Calculated properties

La2Sn3SiSb2 [Fmmm] | DFT-PBEsol | Hill shear modulus 29.27 GPa | VRH-averaged elastic modulus E 76.44 GPa | maximum zone-centre phonon frequency ω_max of the modelled cell 163.1 cm⁻¹ | VRH Poisson's ratio 0.306 | longitudinal wave speed c_L in a polycrystal 3.771 km s⁻¹ | polycrystalline transverse sound velocity 1.994 km s⁻¹